Computed values

compound, symmetry, case, theory, result, lab value
Ba2Mg2Ti3O10, P4/mmm, -, DFT (PBE), volume 11.8 Å^3/atom, -
Mg2TiGeO6, R3, -, r2SCANh, "calculated smallest direct band-gap energy E_g,dir 4.79 eV; calculated density 4.46 g/cm^3; energy above the convex hull of competing phases 31 meV atom⁻¹", -
zinc blende mercury telluride, -, -, r2SCAN+rVV10, magnetic moment per atom 0.00 μB/atom, -
LaIrTe, Pnma, no spin, DFT (r2SCAN), volume 24.8 Å^3/atom, -
TiTaO4, Cmmm, -, DFT (r2SCAN), ΔE_f -3.12 eV per atom, -
Gd2O3, Ia-3, -, DFT (r2SCAN), ΔE_f -3.72 eV per atom, "formation enthalpy -433.9 kcal/mol (298 K, combustion calorimetry)"
Mn3Rh4Sb, R-3m, -, r2SCAN+rVV10, magnetic moment per atom 1.75 μB/atom, -
zirconium tetraiodide, C2/c, -, "diffusion Monte Carlo on cohesion (with LDA's fixed nodes, against r2SCAN+rVV10)", diffusion Monte Carlo correction to the cohesive energy -0.08 eV per atom, -
KBi2O4, R32, -, r2SCAN+rVV10, calculated density 5.94 g/cm^3; energy above the convex hull of competing phases 179 meV atom⁻¹; cohesive energy E_c 3.71 eV per atom, -
CsS, Immm, -, DFT (r2SCAN), ΔE_f -1.13 eV per atom, -
CsI4, P21/c, -, r2SCAN+rVV10, calculated density 4.66 g/cm^3; energy above the convex hull of competing phases -7 meV atom⁻¹; cohesive energy E_c 2.09 eV per atom, -
CuFeF4, Pc, -, r2SCAN+U, ΔE_f -2.17 eV per atom, -
BaSr3Ag, Amm2, -, DFT (r2SCAN), calculated density 3.41 g/cm^3; cohesive energy E_c 2.13 eV per atom; total density of states (TDOS) at E_F 0.76 per eV per atom, -
NaCrCl3, Cc, -, r2SCAN+rVV10, magnetic moment per atom 0.80 μB/atom, -
ZrNi4B2, P42/mnm, -, "a learned potential, on a structure that the potential relaxed and DFT didn't", "V_MLIP (MLIP-relaxed geometry, not DFT-relaxed) 10.38 Å^3/atom; MLIP formation energy (MLIP-relaxed structure, no DFT relaxation) -0.470 eV per atom; energy relative to competing phases from a machine-learning potential, on a geometry optimized with the potential but not with DFT 70 meV atom⁻¹", -
Ca8H, Fm-3m, -, DFT (r2SCAN), ΔE_f -0.07 eV per atom, -